Computed values

Compound  Space group  System  Method  Remark  Result
TiTa2NbO8  P-1, No. 2  -  MACE-MPA-0 (machine-learned potential)  -  Voigt–Reuss–Hill shear modulus 75.05 GPa; E_VRH 201.5 GPa; maximum phonon frequency at Γ (simulation cell) 659.9 cm^-1; Voigt-Reuss-Hill Poisson ratio ν_VRH 0.343; longitudinal sound velocity vl (polycrystalline) 6.515 km s⁻¹; isotropic aggregate VS 3.188 km s⁻¹
KCl  -  (110) film, ca. 8 Å thick  GGA-PBE  -  conduction band minimum below the vacuum level 1.4 eV
WGeSi  I4mm, No. 107  neutral vacancy on the silicon sublattice (V_Si), pure-element reservoirs, 27-atom supercell  PW91  doubtful: it includes the strain energy of another functional's geometry  ΔEf 1.4 eV
Sn2GeSi  P3m1, No. 156  -  r²SCAN  -  a-axis lattice constant 4.276 Å; unit-cell edge length c 14.15 Å
TiHfW2O8  Pmmm, No. 47  -  r²SCAN  -  ρ_calc 8.772 g cm⁻³; ⟨dNN⟩ 1.989 Å; a-axis lattice constant 2.950 Å; unit-cell parameter b 6.794 Å; unit-cell edge length c 6.819 Å; average distance from Ti to its 6 nearest neighbors 1.982 Å
VReSe2S2  -  sheet  GGA-PBE  doubtful  IP 5.3 eV
W2NbTaS8  Imm2, No. 44  neutral vacancy on the tungsten sublattice (V_W), supercell size: 24 atoms  r²SCAN  -  electronic density of states near the Fermi level (within about 0.4 eV) 0.466 states/eV per atom
Ga2AlSb3  Imm2  (010) surface, 19.5 Å film  GGA-PBEsol  -  surface energy σ 0.5 J/m²
B2AlAsSb2  P3m1, No. 156  -  HSE  -  calculated maximum bandgap in the neighbourhood of the Fermi energy 1.311 eV; calculated energy gap between occupied and unoccupied states 1.311 eV
Si7C3Ge4  R3m, No. 160  phosphorus substituting for germanium (P_Ge) (next to 4 Si), doped with 25% phosphorus  GGA-PBEsol  -  a-axis lattice constant 3.483 Å; unit-cell edge length c 63.68 Å; average of the 4 shortest interatomic distances from the doping site 2.270 Å; change in cell volume per atom -3.737 %
GeSiO4  P2_1/c, No. 14  (010) surface, d_slab = 8.7 Å  HSE06@PBE  -  conduction band minimum below the vacuum level 5.2 eV
Al2CuRu  Cmme, No. 67  (110) surface, d_slab = 4.3 Å  GGA-PBE  -  electronic density of states near the Fermi level (within about 0.2 eV) 0.509 states/eV per atom
AlInS3  Cm, No. 8  sheet, number of layers: 3  HSE06@PBE  -  calculated bandgap 1.8 eV
BiIn2  P6_3/mmc, No. 194  (10-10) surface, d_slab = 9.5 Å  DFT-LDA  -  calculated bandgap 0.0 eV
Ga2InScO6  P-3m1, No. 164  -  GGA-PBE  -  calculated bandgap 2.1 eV
Al3As2Sb  P3m1, No. 156  tin substituting for antimony (Sn_Sb), site fraction 1/4  GGA-PBEsol  -  substitution energy 0.9 eV